| formula | symmetry | system | theory | remark | result |
|---|---|---|---|---|---|
| Ta6ReAu | Pm-3 | - | r²SCAN+rVV10 | - | ρ$_{calc}$ 17.68 g/cm3; formation energy ΔE$_{cp}$ relative to the most competing phases 25 meV atom⁻¹; E$_{coh}$ 7.92 eV atom⁻¹; density of states at the Fermi level 0.62 per eV per atom |
| AuAl$_{15}$Bi$_8$As$_8$ | C2 | - | r²SCAN+rVV10 | - | ρ$_{calc}$ 5.55 g/cm3; formation energy ΔE$_{cp}$ relative to the most competing phases 140 meV atom⁻¹; E$_{coh}$ 3.48 eV atom⁻¹; density of states at the Fermi level 0.16 per eV per atom |
| SrAu$_2$Bi$_4$ (110) surface | P4$_2$/mnm | - | r²SCAN+rVV10 | - | surface energy per unit area 0.44 J m⁻² |
| Sc$_6$Pd$_7$Al$_{16}$ | Fm$\bar{3}$m | - | r2SCAN | - | modulus of rigidity (G) 69 GPa; tensile modulus 175 GPa |
| LiNb$_2$Se$_4$ | P$\bar{3}$m1 | - | r2SCAN | - | bulk modulus 45 GPa |
| Co$_4$AlGe$_3$ (10$\bar{1}$1) surface | R3 | - | r2SCAN | - | surface energy per unit area 1.49 J m⁻² |
| CaHf(BO$_3$)$_2$ | R$\bar{3}$ | - | PBE0 | - | cell volume per atom 11.3 Å³ per atom |
| FeB-type hafnium monosilicide (001) surface | - | slab: large | RPBE | - | RPBE ΔE$_{ads}$(*Cl) -1.99 eV |
| Y6Te5Se | C2/m | - | r2SCAN | - | cell volume per atom 28.6 Å³ per atom |
| La$_3$RhIr | C2/m | - | r2SCAN | - | magnetic moment per atom 0.00 Bohr magnetons per atom |
| gamma-Fe$_2$WO$_6$ | - | - | r2SCAN | - | calculated energy band gap 1.26 eV |
| 1T-Sc$_2$CCl$_2$ | - | - | HSE06 | - | calculated E$_g$ (direct) 2.01 eV |
| chalcopyrite ZnGeP2 | I-42d | - | r²SCAN, without spin-orbit coupling, over all directions | - | conduction-band effective mass 0.41 m_0 |
| Mg$_2$CdTeSe$_2$ | Cmc2$_1$ | - | r²SCAN+rVV10 | - | E$_{form}$ -1.10 eV atom⁻¹ |
| InIr$_2$O$_6$ | P2$_1$/m | interstitial Ni atom (Ni$_{\mathrm{i}}$) | r2SCAN | may include the filling of a band | binding energy E$_b$ of one inserted Ni atom 0.05 eV |
| Gd2S3-type yttrium oxide (100) surface | - | - | r2SCAN | - | ionization energy 6.24 eV |